Task: estimate the rVV10 result for a 2D slab of MoW3S4Te4 (Cm) (1 layer thick).
Answer: ionization potential 5.16 eV

Task: estimate the HSE06 result for the (001) surface of Ca3TaN3 (Cmcm) (5.1 Å film).
Answer: ionization potential 3.44 eV